Calculated properties

Au5Ag2 [No. 166], +1.5% biaxial strain in the (0001) plane by PET-OMAD-S (machine-learned potential) => volume 17.0 Å³/atom
LiTl2Bi3Se6 [No. 12] by PBE => volume 28.9 Å³/atom